DFT results

Co7Ni5 [Pmm2], neutral vacant cobalt site (site 5 of 5), 36-atom cell, Co-rich
functional: MACE-MPA-0 (machine-learned potential)
ΔE_f: 1.68 eV

Zr3GeO8 [I-42m], rhenium at the zirconium position (4-fold site), 8.33% Re
functional: DFT-r2SCAN
net magnetic moment of the simulation cell (spin only): 1 μB